Computed values

compound & case & method & remark & valence band edge E_v relative to the vacuum above the top surface [eV] & CBM energy referenced to the top-surface vacuum level [eV] \\
\hline
5-layer stack of WSe2 in AbA BcB CaC AcA BaB stacking & stacking sequence read from the bottom up, capital letters denote anions & optB86b-vdW & not checked against measurements & -5.017 & -3.947 \\
5-layer stack of MoS2 in AbA CaC AbA BcB CaC stacking & stacking sequence read from the bottom up, capital letters denote anions & LDA & not checked against measurements & -5.536 & -4.774 \\